RPBE run on a 3-atom Co cluster on bare WC(0001), ending in W, lowest form found, unreacted with the surface (remark: the same calculation in r2SCAN+rVV10 missed its lab check) finished: cluster binding energy per atom vs. separated adatoms on the surface (positive = bound) = 0.09 eV, adatom detachment energy (one atom, final state an isolated adatom) = 0.35 eV, formation energy per atom with respect to bulk metal = 0.29 eV, E_b = (E_slab + n E_atom − E_cluster/slab)/n = 4.06 eV
LC-ωPBE-D3(BJ)/SMD//B3LYP-D4 run on acid hydrolysis of the Si–O bond in the SiO₂ cluster model Si(OH)₂F-OSiH₃ by aqueous H₃O⁺, 3 additional explicit H₂O, etchant at 1 mol L⁻¹, associative reaction path (remark: this method missed its lab check; probably too high, as the hydronium must stay beside the bond) finished: free energy of the pre-reaction complex with respect to the isolated reactants at 25 °C = 33.2 kJ mol⁻¹, Gibbs free energy of the first intermediate (adduct) relative to the separated reactants at 25 °C = 61.0 kJ mol⁻¹, Gibbs energy ΔG at 25 °C of transition state 2 (2 hydrogen transfers) referenced to infinitely separated reactants = 82.8 kJ mol⁻¹, G(INT2, adduct) − G(separated reactants) at 25 °C = 76.0 kJ mol⁻¹, ΔG‡ for Si-O bond cleavage via TS3 measured from the separated reactants at 25 °C = 84.4 kJ mol⁻¹, Gibbs free energy of the product complex relative to the separated reactants at 25 °C = 58.0 kJ mol⁻¹
rev-vdW-DF2 run on elementary step CH₂CC(O)CCHCHC* + O* → CHCC(O)CCHCHC* + OH* on Ir(111) (remark: this method missed its lab check; close to its periodic image, so may depend on the cell's size; a much lower path may exist) finished: activation energy E_a (reference: reactants adsorbed separately) = 1.31 eV
r2SCAN+rVV10//rev-vdW-DF2 run on SiCl₃I adsorbed on RhSi(011) (MnP type, b < a < c setting) with Si termination (remark: the same calculation in rev-vdW-DF2 missed its lab check on binding energies) finished: harmonic Gibbs free energy of adsorption at 10 Pa and 200 °C = 0.56 eV, harmonic Gibbs free energy of adsorption at 10 Pa and 300 °C = 0.81 eV, harmonic Gibbs free energy of adsorption at 10 Pa and 400 °C = 1.06 eV
r2SCAN+rVV10 run on Si(001)-2x1:H containing one As atom in the subsurface position right below the reaction site, reaction H* + H* → H2(g) (recombinative desorption) at the two atoms of one dimer (Si-H and Si-H), 2.36 nm² surface cell (remark: this method missed its lab check on barriers; its electronic state is in doubt) finished: reverse activation energy from the adsorbed products = 1.02 eV
r2SCAN+rVV10 run on isolated AlN(100) slab of 9 cation planes built from the B1 (Fm-3m) phase, clean slab (remark: this method missed its lab check) finished: expansion (+) or contraction (−) of the 1–2 cation layer spacing relative to bulk (numbering starts at the outermost layer, both faces averaged) = -1.7 %, expansion (+) or contraction (−) of the 2–3 cation layer spacing relative to bulk (numbering starts at the outermost layer, both faces averaged) = 0.4 %, expansion (+) or contraction (−) of the 3–4 cation layer spacing relative to bulk (numbering starts at the outermost layer, both faces averaged) = 0.0 %, expansion (+) or contraction (−) of the 4–5 cation layer spacing relative to bulk (numbering starts at the outermost layer, both faces averaged) = 0.1 %
HSE06 run on zinc blende GaP (F4̄3m, no. 216), O on the P site neighboring Si on the Ga site, minimum-energy configuration at every charge state (remark: the pair may not be bound; not checked against measurements) finished: charge-state +2 relaxation volume, Fermi level pinned to the valence band edge = -2.4 Å³, relaxation volume (charge state +2, electron reservoir at the CBM) = -8.7 Å³, lowest (most negative or least positive) strain derivative of the formation energy among defect orientations, (001) biaxial tension, charge state +2, Fermi level at the valence band maximum = -16 meV/%, largest (most positive) strain derivative of the formation energy among defect orientations, (001) biaxial tension, charge state +2, Fermi level at the valence band maximum = 77 meV/%, lowest slope of formation energy vs. tensile strain among defect orientations, uniaxial stress along [110], charge +2, Fermi level at the valence band maximum = -20 meV/%, strain coefficient of the formation energy (tension positive) for uniaxial loading along [110] with free lateral relaxation, most positive over orientations, charge +2, Fermi level at E_V = 86 meV/%
r2SCAN run on monoclinic P21/c HfO₂ with 6.25% cation-site Sr doping and 3.12% of O sites vacant for charge compensation, in-plane lattice fixed to the polar phase's (001) plane at 0% biaxial strain, most stable orientation of this phase, one Hf₃₀Sr₂O₆₂ special quasirandom structure (remark: not checked against measurements) finished: mean static dielectric constant at fixed strain = 18.3, static ε^S_33 in the film frame, long axis along the normal and twofold axis in the plane = 16.0, average high-frequency dielectric constant ε_∞ = 4.46, smallest principal component of the clamped static dielectric tensor = 15.5, intermediate principal component of the static permittivity tensor (clamped) = 18.7, highest principal component of the static clamped-strain permittivity = 20.6
r2SCAN with HSE06 band edges run on ordered Sc₀.₁₂₅Al₀.₈₇₅N (Cm, no. 8), Cl on the N site, ordered alloy, substitution at a 2a site surrounded by 4 aluminum atoms on average 1.94 Å away, grown to best favour this substitution, with chlorine and nitrogen chemical potentials of -2.82 and -3.05 eV referenced to the pure elements (remark: the host itself is unstable; the chemical potentials are unsure; not converged with the cell's size; not checked against measurements) finished: formation energy at the VBM for charge state +2 = -3.52 eV, formation energy at the VBM for charge state 0 = 6.13 eV, formation energy at the VBM for charge state -3 = 22.82 eV, formation energy (E_F = E_g/2) = 1.83 eV
r2SCAN-D4//ωB97X-D3(BJ) run on gaseous SnMe3(NHMe), name: trimethyl(methylamido)tin (remark: not checked against measurements) finished: vertical IE = 7.79 eV, adiabatic IE = 7.20 eV
r2SCAN run on diamond-cubic Ge (Fd3̄m, no. 227), substitutional Mo, overall spin moment 2 μB when the defect charge is 0, 1 μB when it is -1 (remark: the spin is unsure; one charge would lose its carrier to a band; such values missed their lab check) finished: reorganisation energy λ for q = 0, starting at the q = -1 equilibrium geometry = 0.06 eV, Huang–Rhys factor S for relaxation in charge state 0 from the geometry of charge state -1 = 3.2, effective phonon energy at charge 0, 0/-1 configuration coordinate = 20 meV, reorganisation energy λ for q = -1, starting at the q = 0 equilibrium geometry = 0.06 eV, Huang–Rhys factor S for relaxation in charge state -1 from the geometry of charge state 0 = 3.1, effective phonon energy at charge -1, 0/-1 configuration coordinate = 20 meV
r2SCAN+rVV10//rev-vdW-DF2 run on AlH(CH₃)₂F* dissociation into Al(CH₃)₂F* and H* on Al-terminated RuAl(100) with 13.0 preadsorbed F atoms per nm², surface cell area 1.07 nm² (remark: the same calculation in rev-vdW-DF2 missed its lab check on clean surfaces' barriers; the surface itself rearranges; the layer rearranges into a higher form than its reference, and a lower one may exist; no saddle, and the path may rise further) finished: proposed-path barrier height above the adsorbed initial state = 0.79 eV
LAK on r2SCAN geometries run on amorphous Ga-Zn-O with Ga:Zn = 2:1, Zn atom (bonded to 4 O at 1.95 to 2.08 Å), melt-quench model no. 1, without defects (remark: such values missed their lab check; a learned potential made the glass) finished: ⁶⁷Zn quadrupole coupling constant (C_Q) = -10.9 MHz
B2GP-PLYP-D3(BJ)//ωB97X-D3(BJ) run on gas-phase DEA channel Te(CF₃)Cl + e⁻ → TeCl + CF₃⁻ (remark: not checked against measurements) finished: E_th (thermochemical, 0 K) = 0.33 eV
HSE06-D3(BJ)//r2SCAN+rVV10 with a CCSD(T) cluster correction run on (101)-oriented α-cristobalite SiO₂ with 4.9 single surface silanol groups per square nanometer, etch step (*O)2(*S)SiF + CH3F(g) → (*O)2SiF2 + *S(CH3) (CH3F breaking the Si-S back bond; S in place of one of the site's O neighbours), 1.63 nm² surface cell (remark: r2SCAN+rVV10 missed its lab check on barriers) finished: barrier height ΔE‡ above the adsorbed pre-reaction complex = 2.17 eV, E(TS) − E(separated reactants) = 1.79 eV
HSE06-D3//r2SCAN+rVV10 run on RuCp2 adsorbed on hydroxylated α-Al2O3(0001), with 15.3 bridging OH per nm², coverage 0.73 per nm², intact (remark: not checked against measurements) finished: adsorption energy E_ads (negative = exothermic) = -0.92 eV
HSE06 on r2SCAN+rVV10 geometries run on free-standing (001) slab of polar orthorhombic (Pca21) Hf₀.₅Zr₀.₅O₂ with 6 cation layers, polar along c, alternating Hf/Zr cation planes, 26 Å² surface cell with 1 O per face exchanged for 2 F each, faces named after the polarization direction as cut (remark: not checked against measurements; the film left that phase as it relaxed, and what it became depends on the search; rough, as the bare film leaves this phase) finished: ΔE per O → 2 F exchange vs. the bare slab (HF in, H₂O out, negative if favorable) = -2.483 eV
r2SCAN with HSE06 band edges run on B3 AlP, Ni on the Al site (remark: a further charge may be stable; this method missed its lab check) finished: upper limit of the stable charge-state range = 0.00 e, lowest stable defect charge state = -1 e
r2SCAN with a full core hole run on amorphous In-Zn oxide (In:Zn = 1:3), O atom (neighbours Zn at 1.91 Å (which has 5 O), Zn at 1.99 Å (4 O), Zn at 2.05 Å (4 O), In at 2.11 Å (5 O)), defect-free, quenched sample 4, 1 eV broadening, energy scale calibrated to ZnO's measured peak (remark: not checked against measurements; a learned potential made the glass) finished: maximum cross-section σ_max of the 1st of 3 O K-edge absorption peaks = 0.83 Mb, cross section at the 2nd of 3 maxima in the O K-edge NEXAFS = 1.09 Mb, σ_abs at the 3rd of 3 O K-edge peaks = 0.64 Mb
RPBE on r2SCAN+rVV10 geometries run on single Au atom on suspended single-layer 1T-HfSe₂ with one V_Se in the top face (remark: the same calculation in r2SCAN+rVV10 missed its lab check) finished: maximum binding energy over all sites, relative to the free atom (positive = bound) = 3.40 eV, transition-state energy for penetration relative to the free atom = -0.15 eV, energy at the most stable site relative to an adatom on the pristine sheet = -2.82 eV, energy relative to an adatom on the pristine sheet at the transition state for passing through = 0.43 eV
r2SCAN+rVV10 run on SiHMe3 adsorbed on bare anatase TiO2(101), molecular adsorbate, areal density 0.86 nm⁻² finished: net charge of the adsorbed species by Bader partitioning = 0.06 e, vacuum energy level shift on adsorption = -0.61 eV
RPBE//r2SCAN+rVV10 run on hydroxylated monoclinic HfO2(-111), with 2.3 terminal OH and 2.3 bridging OH per nm², reaction O-H* + Hf(NEtMe)4 → O-Hf(NEtMe)3* + HNEtMe (first ligand exchange), 1.31 nm² cell (remark: r2SCAN+rVV10 missed its lab check on barriers; a lower path may exist; includes a rearrangement after desorption) finished: overall activation energy, largest rise from any state to a later one, with desorption included = 1.73 eV
B2GP-PLYP-D3(BJ)//ωB97X-D3(BJ) run on dissociative electron attachment to gas-phase GaH₃ yielding H⁻ and GaH₂ (remark: not checked against measurements) finished: E_th (thermochemical, 0 K) = 2.85 eV
LDA run on Gd-substituted wurtzite GaN (16.7% cation-site substitution), (0001) film, +3% biaxial strain, one Ga₄₀Gd₈N₄₈ SQS, lowest-barrier unconstrained switching path found, 48 f.u. (remark: not checked against measurements) finished: barrier height for polarization switching = 75.8 meV per formula unit
PW6B95-D3(BJ)//ωB97X-D3(BJ) run on the reactant complex of the gas-phase reaction HfCp2Cl2 + Si(OH)(CH3)(OSiH3)2 → Hf(OSi(CH3)(OSiH3)2)CpCl2 + CpH, singlet; second reactant: a molecular model of a silanol beside a methyl; surface modeled: a low-k organosilicate (remark: not checked against measurements) finished: relative enthalpy at 298 K (vs. separated reactants) = -41.5 kJ mol⁻¹
RPBE ΔSCF on r2SCAN+rVV10 geometries run on bare NiAl (110) substrate, surface Ni atom (bonded to 6 Al and 4 Ni, and to Ga of the adsorbate; 0.2 Å below the adsorbate-free surface's top heavy atom; one of 2 alike) beside reacted GaMe3 (split into C2H6Ga (on Ni) and CH3 (on Al and Ni)), adsorbed at a surface density of 1.08 × 10¹⁴ per cm² (remark: its lab check passed, but had no case like this; other products may be lower) finished: binding energy E_b of the nickel 2p3/2 level with respect to the Fermi energy after calibration to one experimental line = 852.83 eV, E_B(Ni 2p3/2) − E_B(substrate Ni 2p3/2) = -0.05 eV
rev-vdW-DF2//r2SCAN+rVV10 run on clean (100) surface of TiN, reaction Mo(NtBu)2(NMe2)2 → Mo(NtBu)2(NMe2)* + NMe2* (Mo(NtBu)2(NMe2)2 = bis(tert-butylimido)bis(dimethylamido)molybdenum) at a full inhibitor layer of acetic acid (bound by AcOH → C2H3O2* + ½ H2; 5.6 per nm²), 1.78 nm² supercell (remark: not checked against measurements; a higher saddle may lie on the way; a surface atom is drawn up, over an unknown barrier; from a constrained structure, not a true saddle; the inhibitors move aside, over an unknown barrier) finished: apparent barrier (transition state vs. separated reactants) = 3.31 eV, change in transition-state energy due to the inhibitor (inhibited − uninhibited, most favorable site on each) = 5.49 eV
ωB97M-V/C-PCM//B3LYP-D4 with no outer waters run on the aqueous equilibrium [MoF6(OH)]⁻ + HF ⇌ [MoF7]⁻ + H2O (remark: not checked against measurements, and ωB97M-V/SMD's mean absolute error on binding constants is 8.1 log units) finished: logarithmic equilibrium constant log K at 25 °C = 0.3
ωB97X-D3(BJ) run on gaseous RuBr4, name: ruthenium tetrabromide finished: net Hirshfeld charge on the Ru atom = 0.38 e, Hirshfeld charge per Br atom = -0.10 e
HSE06 on r2SCAN geometries run on amorphous In-Ga-Zn oxide (In:Ga:Zn = 1:3:6), O atom (neighbours Zn at 1.82 Å (which has 4 O), Ga at 1.82 Å (4 O), Zn at 1.94 Å (4 O); 3.88 Å from the defect) at an O vacancy holding one H (charge -1; as H on metal; the missing O was bonded to 1 In, 2 Ga and 1 Zn; nearest metals Ga at 1.7 Å, Ga at 1.7 Å, Zn at 1.9 Å, In at 2.6 Å and Ga at 3.2 Å) (remark: such values missed their lab check; a learned potential made the glass; metals trap two of the electrons, and in HSE06 such forms are almost never as stable as charge +1) finished: ¹⁷O NMR quadrupolar coupling parameter C_Q = -5.47 MHz, asymmetry parameter of the nuclear quadrupole interaction = 0.60
ωB97M(2)//PBE0-D3(BJ) run on gas-phase reaction WO2Cl → WO2 + Cl finished: enthalpy change for the reaction at 298 K = 467.0 kJ mol⁻¹
PBEsol ΔSCF on r2SCAN geometries run on amorphous Al2O3 between TiN(001) electrodes with 5.2 more O per nm², O atom (bonded to 2 Al at 1.83 to 1.89 Å and 1 La at 2.39 Å; bonded to the added La; 4.2 Å into the amorphous Al2O3 from the electrode's outer plane) at La on Al's site (3.6 Å into the amorphous Al2O3 from the electrode's outer plane) in a stack (remark: atoms' shifts narrowly missed their lab check; one small model of the interface; the stack has a lower, rebuilt form; includes a wider rearrangement of the stack; atoms move off their sites; the oxide's binding energies are probably too high) finished: binding energy of the oxygen 1s core level from the Fermi energy, calibrated using one experimental line = 529.98 eV